DFT results

AFQMC run on tetragonal silver gallium selenide (space group #115) finished: cohesive energy = 3.258 eV/atom; vs experimental value: AgGaSe2 (I-42d): cohesive energy 3.651 eV per atom (mass spectrometry)
SCAN run on orthorhombic InGa2AlSb2As2 (space group #38) (remark: doubtful: it includes the strain energy of another functional's geometry) finished: energy of mixing from InGa2AlSb4 and InGa2AlAs4 in the Amm2 structure = 31.78 meV/atom
MS2 run on hexagonal SrPt3Ag2 (space group #191) finished: density of states within about 0.2 eV of the Fermi level = 0.362 states/eV per atom
HISS run on 3R-copper indium oxide finished: lowest optical phonon at the zone centre (negative if imaginary) = 128.7 cm⁻¹
DFT-PBEsol run on trigonal TiSi2C3 (space group #156), ε_[0001] = -2%, uniaxial finished: energy relative to the unstrained cell = 5.605 meV/atom, uniaxial stress, positive in tension = -7.884 GPa
DFT-HSE06 run on monoclinic Mg4S2SeTe (space group #8) finished: volume = 26.1 Å³/atom
HISS+SOC run on tetragonal Ba2HfS4 (space group #139), biaxial ε∥ = -2.25%, (001) plane finished: theoretical band gap = 1.93 eV
DFT-HSE06 run on tetragonal TaAu6Al (space group #123), cell parameters taken from TaPt6Al (remark: without LO-TO splitting) finished: top optical phonon = 264 cm-1